MgCd4Te2S3 [Cm] / LDA (remark: doubtful: it includes the strain energy of another functional's geometry) / energy of mixing from MgCd4Te5 and MgCd4S5 in the Imm2 structure: 33.98 meV/atom